Computed values

- Br<sub>4</sub>I<sub>2</sub>K<sub>2</sub>Te [I4/m]: HSE electron effective mass 0.64 electron masses